DFT results

We ran r2SCAN on the F-decorated (112̄4)[11̄00] symmetric tilt grain boundary in hcp Ru (1.55 solute atoms per nm²) (remark: this method missed its lab check) and found that its strongest-binding-site segregation energy, relative to the most stable site in bulk Ru (negative if bound) is -1.88 eV.